Simulation summary

compound; space group; functional; remark; result
Bi4STe4Se; No. 8; r2SCAN+D3(BJ); -; "harmonic mean of the directional hole effective masses 0.209 m_0; Bi4STe5–Bi4SSe5 mixing energy (Cm endmembers as reference) -7.276 meV per atom"
Zn2AlGa3Se8; R-3m; hybrid DFT (HSE06); -; "harmonic mean of the directional hole effective masses 0.561 m_0; ZnGa2Se4–ZnAl2Se4 mixing energy (Fd-3m endmembers as reference) 0.920 meV per atom"
SrPb3Ba2B2N6; No. 107; DFT-PBEsol; doubtful: the gap is so narrow that the bands may be inverted; harmonic mean of the directional hole effective masses 0.238 m_0
SnO; No. 29; r2SCAN+rVV10; -; harmonic mean of the directional hole effective masses 0.830 m_0